We ran optB88-vdW//rev-vdW-DF2 on Ni(tmeda)Cl2 adsorbed on Ni/Si-terminated NiSi(010) (axes b < a < c) (tmeda: tetramethylethylenediamine) (remark: the same calculation in rev-vdW-DF2 missed its lab check; some starts fell apart, so it may be short-lived) and found that its adsorption energy (negative values indicate binding) is -3.05 eV and its energy of formation from Ni(s), CH$_4$(g), NH$_3$(g), HCl(g) and H$_2$(g) is 1.83 eV.
When adsorbed TiF$_4$ on bare Ir(111) (non-dissociative adsorption, θ = 0.98 nm⁻²) is calculated with rev-vdW-DF2 (remark: the same calculation in r2SCAN+rVV10 missed its lab check), the E$_{ads}$ (negative for stable adsorption) is -0.09 eV.